Calculated properties

At the r2SCAN level, an O atom (bonded to 2 In, 1 Ga and 1 Zn at 2.02 to 2.20 Å) in amorphous InGaZnO4 quenched at 3 K/ps (defect-free, quenched sample 3) (remark: such values missed their lab check; a learned potential made the glass) shows a ¹⁷O quadrupole coupling constant (C_Q) of 3.10 MHz and an electric-field-gradient (EFG) asymmetry η of 0.62.